Calculated properties

Mobile holes (h⁺) in BiIn2Te4 in P4/nnc, tetragonal was studied in HSE06 + SOC, where its S (600 K, doping 1e+18 cm⁻³) equals 588 uV/K, its S (600 K, doping 1e+19 cm⁻³) equals 390 uV/K, its S (600 K, doping 1e+20 cm⁻³) equals 198 uV/K and its S (600 K, doping 1e+21 cm⁻³) equals 55 uV/K.
Electrons in AgIn3P2Se2 in P-4m2 was studied in HSE06 + SOC, where its S (600 K, doping 1e+18 cm⁻³) equals -286 uV/K and its S (600 K, doping 1e+19 cm⁻³) equals -120 uV/K.
Electrons in CdZnTeSe in Cc was studied in HSE06 + SOC, where its S (600 K, doping 1e+18 cm⁻³) equals -309 uV/K and its S (600 K, doping 1e+19 cm⁻³) equals -135 uV/K.
Within HSE06 + SOC, mobile holes (h⁺) in MgAl2Si2 in P-3m1, trigonal is found to have a S (600 K, doping 1e+18 cm⁻³) of -29 uV/K, a S (600 K, doping 1e+19 cm⁻³) of -29 uV/K, a S (600 K, doping 1e+20 cm⁻³) of -21 uV/K and a S (600 K, doping 1e+21 cm⁻³) of 38 uV/K.
Within HSE06 + SOC, n-type carriers in LiH3As2O7 in C2/m, monoclinic is found to have a S (600 K, doping 1e+18 cm⁻³) of -504 uV/K, a S (600 K, doping 1e+19 cm⁻³) of -308 uV/K and a S (600 K, doping 1e+20 cm⁻³) of -132 uV/K.
Within HSE06 + SOC, mobile holes (h⁺) in InSbTe3 in R3m, rhombohedral is found to have a S (600 K, doping 1e+18 cm⁻³) of -82 uV/K, a S (600 K, doping 1e+19 cm⁻³) of 21 uV/K, a S (600 K, doping 1e+20 cm⁻³) of 121 uV/K and a S (600 K, doping 1e+21 cm⁻³) of 68 uV/K.
N-type carriers in CsAsF6 in R-3, rhombohedral was studied in HSE06 + SOC, where its S (600 K, doping 1e+18 cm⁻³) equals -554 uV/K, its S (600 K, doping 1e+19 cm⁻³) equals -357 uV/K, its S (600 K, doping 1e+20 cm⁻³) equals -172 uV/K and its S (600 K, doping 1e+21 cm⁻³) equals -48 uV/K.
Within HSE06 + SOC, n-type carriers in BaZnAs2O7 in P21/c, monoclinic is found to have a S (600 K, doping 1e+18 cm⁻³) of -478 uV/K, a S (600 K, doping 1e+19 cm⁻³) of -283 uV/K and a S (600 K, doping 1e+20 cm⁻³) of -114 uV/K.
N-type carriers in K2AgSb in Cmcm, orthorhombic was studied in r²SCAN + SOC, where its S (600 K, doping 1e+18 cm⁻³) equals -504 uV/K, its S (600 K, doping 1e+19 cm⁻³) equals -309 uV/K, its S (600 K, doping 1e+20 cm⁻³) equals -139 uV/K and its S (600 K, doping 1e+21 cm⁻³) equals -82 uV/K.
Electrons in Bi10Mo3O24 in C2 was studied in r²SCAN + SOC, where its S (600 K, doping 1e+18 cm⁻³) equals -715 uV/K, its S (600 K, doping 1e+19 cm⁻³) equals -517 uV/K, its S (600 K, doping 1e+20 cm⁻³) equals -319 uV/K and its S (600 K, doping 1e+21 cm⁻³) equals -124 uV/K.
Mobile holes (h⁺) in MgNi2H3 in Cmce, orthorhombic was studied in r²SCAN + SOC (remark: The undoped crystal's own electrons and holes change the coefficient by 10 μV/K or more up to 10²⁰ per cm³ at 300 K, up to 10²¹ at 600 K and up to 10²¹ at 900 K, and the second set's often at heavier doping and lower temperature too. Those values hang on the overlap, and on giving electrons and holes the same relaxation time. r2SCAN can close a real gap), where its S (600 K, doping 1e+18 cm⁻³) equals 2 uV/K, its S (600 K, doping 1e+19 cm⁻³) equals 2 uV/K, its S (600 K, doping 1e+20 cm⁻³) equals 1 uV/K and its S (600 K, doping 1e+21 cm⁻³) equals 0 uV/K.
Within HSE06 + SOC, n-type carriers in SrBi2O6 in P63/mcm, hexagonal is found to have a S (600 K, doping 1e+18 cm⁻³) of -479 uV/K, a S (600 K, doping 1e+19 cm⁻³) of -284 uV/K and a S (600 K, doping 1e+20 cm⁻³) of -118 uV/K.
Within r²SCAN + SOC, mobile holes (h⁺) in Ta2NbO7F in Cmmm, orthorhombic is found to have a S (600 K, doping 1e+18 cm⁻³) of 759 uV/K, a S (600 K, doping 1e+19 cm⁻³) of 560 uV/K, a S (600 K, doping 1e+20 cm⁻³) of 363 uV/K and a S (600 K, doping 1e+21 cm⁻³) of 170 uV/K.
Within HSE06 + SOC, mobile holes (h⁺) in Na3BO3 in P21/c, monoclinic (remark: The holes are so heavy that they may hop rather than move in bands, which the calculation assumes) is found to have a S (600 K, doping 1e+18 cm⁻³) of 832 uV/K, a S (600 K, doping 1e+19 cm⁻³) of 634 uV/K, a S (600 K, doping 1e+20 cm⁻³) of 435 uV/K and a S (600 K, doping 1e+21 cm⁻³) of 238 uV/K.
Within HSE06 + SOC, n-type carriers in B-Nb2O5 in C2/c, monoclinic is found to have a S (600 K, doping 1e+18 cm⁻³) of -732 uV/K, a S (600 K, doping 1e+19 cm⁻³) of -534 uV/K, a S (600 K, doping 1e+20 cm⁻³) of -338 uV/K and a S (600 K, doping 1e+21 cm⁻³) of -164 uV/K.
Mobile holes (h⁺) in MgSnN2 in I-42d, tetragonal was studied in HSE06 + SOC, where its S (600 K, doping 1e+18 cm⁻³) equals 762 uV/K, its S (600 K, doping 1e+19 cm⁻³) equals 564 uV/K, its S (600 K, doping 1e+20 cm⁻³) equals 367 uV/K and its S (600 K, doping 1e+21 cm⁻³) equals 179 uV/K.
Within HSE06 + SOC, mobile holes (h⁺) in BaIn2Te4 in Cccm, orthorhombic is found to have a S (600 K, doping 1e+18 cm⁻³) of 607 uV/K, a S (600 K, doping 1e+19 cm⁻³) of 410 uV/K, a S (600 K, doping 1e+20 cm⁻³) of 222 uV/K and a S (600 K, doping 1e+21 cm⁻³) of 77 uV/K.
Holes in ScTaIr2Sb2 in Pmn21 was studied in r²SCAN + SOC (remark: The undoped crystal's own electrons and holes change the coefficient by 10 μV/K or more up to 10¹⁹ per cm³ at 900 K, and the second set's often at heavier doping and lower temperature too. Those values hang on the gap, and on giving electrons and holes the same relaxation time. HSE06 gives these bands a gap of 1.12 eV), where its S (600 K, doping 1e+18 cm⁻³) equals 571 uV/K, its S (600 K, doping 1e+19 cm⁻³) equals 378 uV/K, its S (600 K, doping 1e+20 cm⁻³) equals 187 uV/K and its S (600 K, doping 1e+21 cm⁻³) equals 60 uV/K.
Within r²SCAN + SOC, n-type carriers in AgCuZnSnTe4 in I-4, tetragonal (remark: The undoped crystal's own electrons and holes change the coefficient by 10 μV/K or more up to 10¹⁹ per cm³ at 300 K, up to 10²⁰ at 600 K and up to 10²⁰ at 900 K, and the second set's often at heavier doping and lower temperature too. Those values hang on the overlap, and on giving electrons and holes the same relaxation time. r2SCAN can close a real gap. HSE06 gives these bands a gap of 0.24 eV) is found to have a S (600 K, doping 1e+18 cm⁻³) of -26 uV/K, a S (600 K, doping 1e+19 cm⁻³) of -34 uV/K, a S (600 K, doping 1e+20 cm⁻³) of -77 uV/K and a S (600 K, doping 1e+21 cm⁻³) of -48 uV/K.
Mobile holes (h⁺) in Lu3TaO7 in C2221, orthorhombic was studied in HSE06 + SOC, where its S (600 K, doping 1e+18 cm⁻³) equals 691 uV/K, its S (600 K, doping 1e+19 cm⁻³) equals 494 uV/K, its S (600 K, doping 1e+20 cm⁻³) equals 301 uV/K and its S (600 K, doping 1e+21 cm⁻³) equals 144 uV/K.
Mobile holes (h⁺) in SrPtSi in P213, cubic was studied in HSE06 + SOC, where its S (600 K, doping 1e+18 cm⁻³) equals 13 uV/K, its S (600 K, doping 1e+19 cm⁻³) equals 13 uV/K, its S (600 K, doping 1e+20 cm⁻³) equals 13 uV/K and its S (600 K, doping 1e+21 cm⁻³) equals 14 uV/K.
Within r²SCAN + SOC, holes in SrCaZnAsP in Cmc21 (remark: The undoped crystal's own electrons and holes change the coefficient by 10 μV/K or more up to 10¹⁸ per cm³ at 900 K, and the second set's often at heavier doping and lower temperature too. Those values hang on the gap, and on giving electrons and holes the same relaxation time. r2SCAN usually makes a gap too narrow. HSE06 gives these bands a gap of 1.39 eV) is found to have a S (600 K, doping 1e+18 cm⁻³) of 552 uV/K, a S (600 K, doping 1e+19 cm⁻³) of 357 uV/K, a S (600 K, doping 1e+20 cm⁻³) of 182 uV/K and a S (600 K, doping 1e+21 cm⁻³) of 73 uV/K.
Mobile holes (h⁺) in Ga2Si2O7 in P21/c, monoclinic was studied in r²SCAN + SOC (remark: The holes are so heavy that they may hop rather than move in bands, which the calculation assumes), where its S (600 K, doping 1e+18 cm⁻³) equals 854 uV/K, its S (600 K, doping 1e+19 cm⁻³) equals 655 uV/K, its S (600 K, doping 1e+20 cm⁻³) equals 457 uV/K and its S (600 K, doping 1e+21 cm⁻³) equals 257 uV/K.
Within r²SCAN + SOC, n-type carriers in Mg3Ta6O11 in P-3m1, trigonal (remark: The undoped crystal's own electrons and holes change the coefficient by 10 μV/K or more up to 10¹⁹ per cm³ at 600 K and up to 10²⁰ at 900 K, and the second set's often at heavier doping and lower temperature too. Those values hang on the gap, and on giving electrons and holes the same relaxation time. r2SCAN usually makes a gap too narrow. HSE06 gives these bands a gap of 1.17 eV) is found to have a S (600 K, doping 1e+18 cm⁻³) of -217 uV/K, a S (600 K, doping 1e+19 cm⁻³) of -472 uV/K, a S (600 K, doping 1e+20 cm⁻³) of -314 uV/K and a S (600 K, doping 1e+21 cm⁻³) of -120 uV/K.